Relaxed structures from a DFT study of Ca on Hf's site next to interstitial F in HfO2 (P21/c)

They can include metastable forms, forms that only their symmetry keeps from distorting, and reference structures, such as a clean host or a free molecule. Many lattices were held, and may come from another functional. Learned potentials proposed many of the starting structures, and made any amorphous part.

A supercell with the defect (1 Ca, 1 F, 47 Hf and 96 O atoms, charge -3), relaxed in r2SCAN:
145
Lattice="-4.2489 10.3633 -5.2169 4.2489 10.3633 5.2169 11.0918 -5.1816 -5.2374" pbc="T T T"
Hf 7.721 5.435 -8.984
O 6.142 6.569 -7.974
O 6.604 3.983 -7.859
O 6.668 9.061 -7.732
O 8.5 6.152 -7.143
O 8.502 11.265 -7.051
O 8.405 0.6 -7.031
O 3.359 6.065 -7.031
Hf 5.089 4.963 -6.759
Hf 5.084 10.16 -6.753
Ca 7.423 2.49 -6.357
Hf 7.303 7.567 -6.35
Hf 2.172 7.568 -6.299
O 9.071 -1.81 -6.08
O 3.879 3.458 -6.048
O -1.187 8.603 -6.033
O 3.902 8.655 -6.032
O 9.015 8.675 -6.027
O 8.83 4.126 -5.503
O 10.849 -3.935 -5.373
O 10.856 6.414 -5.362
O 5.744 6.493 -5.393
O 10.85 11.629 -5.389
O 5.648 1.211 -5.26
O 10.841 1.255 -5.347
O 0.617 6.444 -5.323
O 0.614 11.624 -5.32
O 5.719 11.634 -5.33
O 6.076 4.02 -5.072
O 1.106 9.103 -5.105
O 6.225 9.13 -5.124
O 8.066 6.874 -4.454
O 8.143 1.672 -4.35
O 2.958 6.894 -4.431
O 2.929 12.082 -4.385
O 8.045 12.074 -4.44
O -2.226 12.2 -4.428
Hf 9.764 -2.36 -4.157
Hf 4.677 7.978 -4.157
Hf 4.674 2.79 -4.149
Hf 9.715 2.89 -4.116
Hf 9.763 7.978 -4.146
Hf -0.473 13.184 -4.125
Hf 4.644 13.167 -4.104
Hf 9.784 13.177 -4.141
Hf -0.514 8.002 -4.049
Hf 11.966 0.24 -3.723
Hf 6.885 0.269 -3.733
Hf 1.783 5.385 -3.711
Hf 6.93 5.355 -3.73
Hf 11.974 5.383 -3.738
Hf 1.739 10.567 -3.687
Hf 6.888 10.576 -3.701
Hf 11.981 10.564 -3.691
Hf 6.867 15.769 -3.688
O -1.547 9.734 -3.614
O 8.586 -0.888 -3.419
O 3.48 4.293 -3.412
O 3.496 9.497 -3.435
O 8.566 9.454 -3.415
O 8.52 14.63 -3.416
O 3.474 14.687 -3.392
O 8.462 4.155 -3.124
O 5.35 6.49 -2.769
O 10.339 11.644 -2.834
O 5.303 1.336 -2.689
O 10.436 1.345 -2.702
O 0.274 6.452 -2.746
O 10.401 6.482 -2.743
O 0.212 11.741 -2.718
O 5.311 11.683 -2.719
O 5.289 16.886 -2.715
O 5.787 -1.33 -2.502
O 0.693 3.822 -2.52
O 5.791 3.833 -2.475
O 10.897 3.868 -2.5
O 5.797 9.013 -2.51
O 10.885 8.977 -2.529
O 0.757 9.06 -2.513
O 0.679 14.233 -2.489
O 5.773 14.208 -2.492
F -1.401 7.994 -2.036
O 2.49 0.856 -1.786
O 7.618 0.882 -1.788
O 12.721 6.028 -1.839
O 2.545 6.068 -1.818
O 7.655 6.102 -1.804
O 2.513 11.226 -1.796
O 7.621 11.227 -1.811
O 2.49 16.399 -1.787
Hf 4.22 -0.225 -1.504
Hf -0.916 4.971 -1.546
Hf 4.241 4.967 -1.546
Hf 9.33 4.955 -1.465
Hf -0.971 10.102 -1.536
Hf 4.22 10.134 -1.539
Hf 9.392 10.2 -1.526
Hf -0.888 15.338 -1.521
Hf 4.217 15.333 -1.506
Hf 1.328 2.397 -1.102
Hf 6.436 2.375 -1.069
Hf 11.549 2.371 -1.096
Hf 11.56 7.545 -1.111
Hf 1.298 7.551 -1.108
Hf 6.476 7.569 -1.102
Hf 1.313 12.726 -1.095
Hf 6.442 12.73 -1.094
Hf 1.328 17.925 -1.095
O 3.062 3.468 -0.828
O 13.26 3.475 -0.82
O 3.054 8.628 -0.824
O 8.173 8.685 -0.789
O 3.055 13.797 -0.831
O 8.115 3.5 -0.692
O 4.903 6.449 -0.14
O 9.987 6.459 -0.098
O 4.863 11.606 -0.124
O 0.24 3.937 0.109
O 5.352 3.935 0.128
O 10.466 3.926 0.12
O 0.283 9.059 0.103
O 5.367 9.111 0.101
O 10.522 9.096 0.094
O 0.241 14.271 0.113
O 5.358 14.284 0.098
O 0.256 19.467 0.061
O 2.087 6.887 0.779
O 7.202 6.914 0.812
O 12.309 6.881 0.783
O 2.067 12.074 0.805
O 7.153 12.097 0.811
O 2.033 17.288 0.826
Hf 3.794 7.982 1.057
Hf 8.925 8.019 1.08
Hf 3.799 13.156 1.071
Hf 6.015 5.405 1.517
Hf 6.008 10.578 1.516
O 2.654 14.675 1.728
O 2.614 4.338 1.802
O 2.611 9.477 1.787
O 7.724 9.5 1.813
O 4.449 6.522 2.467
O 4.432 11.68 2.482
O 4.927 9.022 2.696
Hf 3.357 10.138 3.676
